Zr3Cl2F4, two-dimensional (2D) nanosheet; LDA (remark: doubtful: it includes the strain energy of another functional's geometry); mixing energy relative to isostructural ZrCl2 and ZrF2 sheets: -6.754 meV/atom
Zr3Cl4F2, two-dimensional (2D) nanosheet; PET-MAD-S 1.6+D3(BJ) (machine-learned potential) (remark: doubtful: the cell and its end members may not have kept one structure); mixing energy relative to isostructural ZrCl2 and ZrF2 sheets: -35.75 meV/atom